formula; space group; case; functional; remark; result
AlCl3 on a fluorinated monoclinic ZrO2(001) slab with 7.5 F in bridging sites per nm²; -; non-dissociative adsorption, θ = 0.93 nm⁻²; ωB97M-V//r²SCAN+rVV10; not checked against measurements; ΔE_ads relative to ½ Al2Cl6(g) -1.70 eV
amorphous mixed oxide of indium, gallium and zinc in the atomic proportions 3:2:1; -; O atom (bonded to 2 In and 1 Ga at 1.85 to 2.12 Å), defect-free quenched configuration #2; r²SCAN; "such values missed their lab check; a learned potential made the glass"; "C_Q(¹⁷O) 4.28 MHz; quadrupolar asymmetry parameter ηQ 0.89"
the gas-phase dissociative ionization e⁻ + BrCl → Br⁺ + Cl + 2 e⁻; -; -; r²SCAN-D4//ωB97X-D3(BJ); not checked against measurements; thermodynamic threshold energy at 0 K 14.05 eV
(101) surface of α-cristobalite SiO2 at a coverage of 4.9 NH2 nm⁻²; -; butanethiol adsorbed, slab cell with a surface area of 1.63 nm²; ωB97M-V//r²SCAN+rVV10; "not checked against measurements; the slab has a lower form; the surface is metastable, as it has a lower form"; adsorption energy for molecular (undissociated) adsorption, negative if favourable -0.69 eV
CH(CH2CH3)CH2CH2CH2CH2CH2 ring adsorbed on Mo(110); -; -; rev-vdW-DF2; this method missed its lab check on binding energies; "ΔG of adsorption at 200 °C and a pressure of 10 Pa, harmonic adsorbate model 0.36 eV; ΔG of adsorption at 300 °C and a pressure of 10 Pa, harmonic adsorbate model 0.61 eV; ΔG of adsorption at 400 °C and a pressure of 10 Pa, harmonic adsorbate model 0.86 eV"
surface decomposition of SiHN(CH3)2* to SiN(CH3)2* + H* on the Si termination of NiSi2(111); -; -; optB88-vdW//rev-vdW-DF2; the same calculation in rev-vdW-DF2 missed its lab check; forward activation barrier from the adsorbed reactant 0.51 eV
Pt; Fm-3m; Ag impurity on the (111) surface, Ag substituting for a mid-terrace surface Pt atom on unreconstructed vicinal (332), close-packed B-type steps (triangular microfacet), terrace width 12.8 Å, one Ag per 8.3 Å of step; GGA-PBEsol; converged only to about 0.04 eV; WF shift vs. the pristine surface -0.05 eV
4H-SiC; -; substitutional Ti on the Si site, 4H polytype, charge -1, spin 1/2, on the quasi-cubic site of Si, about C1 symmetry, nucleus: Si with 4 C at 1.83 to 1.90 Å, 3.15 Å from the atom with the most spin; HSE; "not fully relaxed; sensitive to the k-mesh; the isotropic part lacks core polarization"; "²⁹Si A-tensor principal component of least magnitude -19.7 MHz; ²⁹Si hyperfine parameter A2 (principal values ordered by magnitude) -20.2 MHz; silicon-29 hyperfine interaction along the principal axis of strongest coupling -23.5 MHz"